crystal; space group; method; result
Fe₂Ni₅Ir₂; C2/m; DFT-r2SCAN; "ρλ product along the least favorable axis 19.0 ×10⁻¹⁶ Ω m²; transport spin polarisation 37 %"
Hf4In2CN; P-3m1; DFT-r2SCAN; ρλ product along the least favorable axis 30.2 ×10⁻¹⁶ Ω m²
AgTeSe₂; P4/mmm; r²SCAN+rVV10; ρλ product along the least favorable axis 15.3 ×10⁻¹⁶ Ω m²
Fe₂NiPt₅; Pbam; DFT-r2SCAN; "ρλ product along the least favorable axis 11.9 ×10⁻¹⁶ Ω m²; transport spin polarisation 39 %"
Mg₆Ag₂In; Immm; DFT-r2SCAN; ρλ product along the least favorable axis 20.2 ×10⁻¹⁶ Ω m²
Sr₂YRh₄Sb₃; P-4m2; DFT-r2SCAN; ρλ product along the least favorable axis 29.8 ×10⁻¹⁶ Ω m²
MgNi4B; P6/mmm; DFT-r2SCAN; ρλ product along the least favorable axis 15.8 ×10⁻¹⁶ Ω m²
Sc₅Ni₄Ag; P4/mmm; DFT-r2SCAN; ρλ product along the least favorable axis 8.32 ×10⁻¹⁶ Ω m²
Na2CuSb2; C2/m; r²SCAN+rVV10; ρλ product along the least favorable axis 52.8 ×10⁻¹⁶ Ω m²
Ti₆CuP₂; P-62m; DFT-r2SCAN; ρλ product along the least favorable axis 36.7 ×10⁻¹⁶ Ω m²
Dy₂InGe₂; P4/mbm; DFT-r2SCAN; ρλ product along the least favorable axis 21.8 ×10⁻¹⁶ Ω m²
CoAs₂; Pnnm; DFT-r2SCAN; ρλ product along the least favorable axis 47.8 ×10⁻¹⁶ Ω m²